{"formula": "LiAsF6·H2O", "sg": "Imma, #74", "xc": "r2SCAN", "average Bader volume of Li [Å3]": 3.0, "average Bader volume of H [Å3]": 2.2, "average Bader volume of As [Å3]": 5.0, "average Bader volume of O [Å3]": 16.7, "average Bader volume of F [Å3]": 14.3}
{"formula": "Au8In2Al3", "sg": "Cmmm, #65", "xc": "r2SCAN", "average Bader volume of Au [Å3]": 24.7, "average Bader volume of In [Å3]": 18.4, "average Bader volume of Al [Å3]": 5.8}
{"formula": "Sc4ZnC2Sb", "sg": "P-6m2", "xc": "r2SCAN", "average Bader volume of Sc [Å3]": 10.9, "average Bader volume of Zn [Å3]": 28.2, "average Bader volume of C [Å3]": 18.3, "average Bader volume of Sb [Å3]": 31.6}
{"formula": "ScAu5Zn6", "sg": "Immm, #71", "xc": "r2SCAN", "average Bader volume of Sc [Å3]": 11.0, "average Bader volume of Au [Å3]": 21.1, "average Bader volume of Zn [Å3]": 12.7}
{"formula": "BaIrSb2", "sg": "R-3m", "xc": "r2SCAN+rVV10", "average Bader volume of Ba [Å3]": 27.8, "average Bader volume of Ir [Å3]": 25.4, "average Bader volume of Sb [Å3]": 27.3}
{"formula": "Mn5Ga", "sg": "Cmmm, #65", "xc": "r2SCAN", "average Bader volume of Mn [Å3]": 14.1, "average Bader volume of Ga [Å3]": 17.4}
{"formula": "HfTiAs", "sg": "I4/mmm, #139", "xc": "r2SCAN", "average Bader volume of Hf [Å3]": 16.1, "average Bader volume of Ti [Å3]": 12.3, "average Bader volume of As [Å3]": 23.2}
{"formula": "Ti3Ni2Rh", "sg": "P2/m, #10", "xc": "r2SCAN", "average Bader volume of Ti [Å3]": 10.0, "average Bader volume of Ni [Å3]": 16.4, "average Bader volume of Rh [Å3]": 20.1}
{"formula": "Sr3Cu2Fe2O5Se2", "sg": "I4/mmm, #139", "xc": "r2SCAN", "average Bader volume of Sr [Å3]": 16.4, "average Bader volume of Cu [Å3]": 13.3, "average Bader volume of Fe [Å3]": 8.4, "average Bader volume of O [Å3]": 13.1, "average Bader volume of Se [Å3]": 26.2}
{"formula": "Ti2Ni2SnSb", "sg": "I-42d, #122", "xc": "r2SCAN", "average Bader volume of Ti [Å3]": 11.2, "average Bader volume of Ni [Å3]": 16.1, "average Bader volume of Sn [Å3]": 23.5, "average Bader volume of Sb [Å3]": 24.9}
{"formula": "Ca2Mg3Pt2Ga", "sg": "Cm, #8", "xc": "r2SCAN", "average Bader volume of Ca [Å3]": 15.1, "average Bader volume of Mg [Å3]": 11.4, "average Bader volume of Pt [Å3]": 42.3, "average Bader volume of Ga [Å3]": 24.9}
{"formula": "C40H26K2O8", "sg": "C2/c", "xc": "r2SCAN+rVV10", "average Bader volume of K [Å3]": 20.0, "average Bader volume of H [Å3]": 5.2, "average Bader volume of C [Å3]": 9.8, "average Bader volume of O [Å3]": 17.1}